Ag2CuAlSe4 [I-4] / r2SCAN+D3(BJ)-ATM / DOS within ~0.4 eV of E$_{F}$ 0.620 states/eV per atom
Y$_{2}$TiNbGe$_{2}$ [#115] / DFT (LDA) / DOS within ~0.4 eV of E$_{F}$ 0.868 states/eV per atom
Sc$_{2}$SbBi [#194], P at the Sb position, P doping level: 12.5% / hybrid DFT (HSE06) / DOS within ~0.4 eV of E$_{F}$ 0.145 states/eV per atom
ZrNi$_{5}$Si [#123], Fe at the Ni position (12-fold site), sublattice concentration 1/20 / SOGGA11 / DOS within ~0.4 eV of E$_{F}$ 0.464 states/eV per atom